First-principles data

Crystal & Space group & System & Functional & Result & experimental value \\
\hline
gallium tin niobium oxide (GaSnNbO$_{6}$) & I-4, No. 82 & gap: HSE06, wavelength: 193, period: 100, width: 30, height: 150 & r²SCAN with the gap of HSE06, with independent particles & film refractive index at 193 nm 2.07; k (film, λ = 193 nm) 1.20 & - \\
Al$_{4}$GeSe$_{3}$S & P1, No. 1 & - & TASK & calculated difference between the minimum direct gap and the fundamental gap with the TASK functional 0.07 eV & - \\
yttrium bismuth aluminum oxide (YBiAl$_{2}$O$_{6}$) & R3, No. 146 & - & DFT-r2SCAN & E$_{form}$ -2.9 eV per atom & - \\
TlAlTiSiO6 & I41/a & - & r²SCAN+U & bulk modulus 36 GPa & - \\
NaIrSe2 & P-3m1 & (0001) surface & r²SCAN+rVV10 & ionization energy 2.1 eV & - \\
MnGe$_{3}$O$_{8}$ & Immm, No. 71 & (310) surface plane & DFT-r2SCAN & surface energy 1.4 J/m^2 & - \\
cesium zinc bismuth arsenide (CsZnBiAs) & I4/mmm, No. 139 & - & r²SCAN+rVV10 & ρ$_{calc}$ 6.16 g/cc; energy relative to competing phases 61 meV atom⁻¹; cohesive energy of the solid 2.39 eV per atom; DOS(E$_{F}$) 0.65 per eV per atom & - \\
vanadium fluoride (VF$_{2}$) & Pnma, No. 62 & - & r²SCAN+U & ρ$_{calc}$ 3.85 g/cc; energy relative to competing phases 28 meV atom⁻¹ & VF2 (tetragonal, P42/mnm): density 3960 kg/m³, or 3.96 g/cm³ \\